DFT results

K2TeClF5 [P21/c] by r2SCAN => mean Bader charge (K) 0.89 e, mean Bader charge (Te) 2.74 e, mean Bader charge (Cl) -0.82 e, mean Bader charge (F) -0.74 e
Mg2In5 [I4/mmm] by r2SCAN => mean Bader charge (Mg) 1.48 e, mean Bader charge (In) -0.59 e
monoclinic ThAg2Cs2S4 [C2/m] by r2SCAN+rVV10 => mean Bader charge (Cs) 0.79 e, mean Bader charge (Ag) 0.31 e, mean Bader charge (Th) 2.34 e, mean Bader charge (S) -1.13 e
CrPaO4 [Pbcn] by r2SCAN+U => mean Bader charge (Cr) 1.89 e, mean Bader charge (Pa) 3.04 e, mean Bader charge (O) -1.23 e